{"formula": "Sn2W4Te7SSe4", "sg": "P1, no. 1", "xc": "r²SCAN+rVV10", "remark": "doubtful: it includes the strain energy of another functional's geometry", "mixing energy relative to W2SnS4Se2 and W2SnTe4Se2 in the Cm structure [meV atom⁻¹]": 7.098}